Computed values

formula, theory, result
"P4/mmm MnPt(110) on F-43m GaAs(110), fit 2", r2SCAN+rVV10, closest atomic contact across the interface 2.54 Å; interface dipole 0.125 eV
full-Heusler Co₂MnGe(111)/trigonal BaMg₂As₂(0001) interface, r2SCAN+rVV10, closest atomic contact across the interface 2.35 Å; interface dipole 0.968 eV
full-Heusler Co₂FeAl(111)/hexagonal MoSe₂(0001) interface, r2SCAN+rVV10, closest atomic contact across the interface 2.37 Å; interface dipole -0.466 eV
hexagonal Mg(0001)/tetragonal MgSiAs₂(110) interface, r2SCAN+rVV10, closest atomic contact across the interface 2.68 Å; interface dipole -0.440 eV
Fm-3m Pt(111) on Pnma Ca2Sn(100), r2SCAN+rVV10, closest atomic contact across the interface 2.60 Å; interface dipole 3.48 eV
hexagonal Nd(0001)/rhombohedral ScAlCO(11-20) interface, r2SCAN+rVV10, closest atomic contact across the interface 2.43 Å; interface dipole -0.00351 eV
monoclinic TaSb₂(10-1)/cubic Rb₂TeCl₆(111) interface, r2SCAN+rVV10, closest atomic contact across the interface 3.58 Å; interface dipole 0.175 eV
cubic AlP(110)/cubic C(110) interface, r2SCAN+rVV10, closest atomic contact across the interface 1.82 Å
orthorhombic Cu₂GeTe₃(010)/trigonal La₂O₃(0001) interface, r2SCAN+rVV10, closest atomic contact across the interface 1.97 Å; interface dipole 0.787 eV
hexagonal NbSe₂(0001)/orthorhombic AlGaN₂(010) [wurtzite (10-10)] interface, r2SCAN+rVV10, closest atomic contact across the interface 2.38 Å; interface dipole 0.759 eV
R-3m PdCoO2(0001) on R3m InGaZnO4(11-20), r2SCAN+rVV10, closest atomic contact across the interface 2.06 Å; interface dipole -0.0113 eV
face-centered cubic Au(111)/rhombohedral Th₃N₄(0001) interface, r2SCAN+rVV10, closest atomic contact across the interface 2.30 Å; interface dipole 1.31 eV
fcc Cu(110)/cuprite Cu₂O(110) interface, r2SCAN+rVV10, closest atomic contact across the interface 2.04 Å; interface dipole 0.560 eV
"P21/c MoO2(100) on P21/m ZrSe3(001), fit 2", r2SCAN+rVV10, closest atomic contact across the interface 2.83 Å; interface dipole -0.725 eV
tetragonal TaTe₄(100)/tetragonal BAsO₄(100) interface, r2SCAN+rVV10, closest atomic contact across the interface 2.89 Å; interface dipole -0.0508 eV
body-centered cubic Nb(100)/cubic antiperovskite Sr₃BiN(100) interface, r2SCAN+rVV10, closest atomic contact across the interface 1.99 Å; interface dipole 1.83 eV